KGe3NbO9 (P-6c2, hexagonal) | r²SCAN, of the electrons alone, at long wavelengths | refractive index: 1.769 | optical anisotropy Δn: 0.113